Computed values

At the r2SCAN+D4 level, a neutral Al-on-Mg antisite (site 1 of 2) in Mg3AlB8 (space group P6/mmm) (48-atom cell, from the pure elements) (remark: doubtful: it includes the strain energy of another functional's geometry) shows a defect formation energy of 0.07 eV.